crystal & space group & system & theory & remark & result \\
\hline
ordered Sn$_{1.5}$Ge$_{0.5}$SiN$_{4}$ & Pm & - & GGA-PBE & - & a-axis length 8.334 Å; lattice constant b 3.207 Å; c-axis lattice parameter 8.391 Å; crystallographic density D$_{x}$ 5.053 g cm⁻³; average distance from each atom to its closest neighbor 1.853 Å; β (conventional cell) 119.0 degrees \\
CaBrCl & P2/m & -2.4% biaxial strain in the (001) plane & PBE+D3(BJ) & - & calculated min. direct gap 4.510 eV \\
LiAsCr$_{4}$O$_{8}$ & Imm2 & - & PW91 & - & cell volume per atom 10.9 A^3/atom \\
InGaAl2O6 & Cm & +0.5% biaxial strain in the (001) plane & GGA-PBE & - & hole effective mass (harmonic mean over directions) 5.098 m0; energy difference ΔE with respect to the unstrained lattice 0.313 meV atom⁻¹; average in-plane stress (tensile positive) 1.170 GPa \\
GaS & - & sheet & GGA-PBEsol & - & electron effective mass m* 0.21 m0 \\
tetranickel nitride & P-43m & under biaxial strain of +2% in the (001) plane & LDA & - & cell volume per atom 10.0 A^3/atom \\
AgLiCO$_{3}$ & P1 & ordered P1 structure with 67% unlike-atom pairs & PBEsol+D3 & doubtful: it relaxed to a cell whose proportions differ from the given one's by over 8% & E − E(P21 order, 67% unlike pairs) 23.97 meV atom⁻¹ \\
ordered In$_{0.5}$Ga$_{0.5}$N & P3m1 & - & AM05 & - & electron effective mass m* 0.05 m0 \\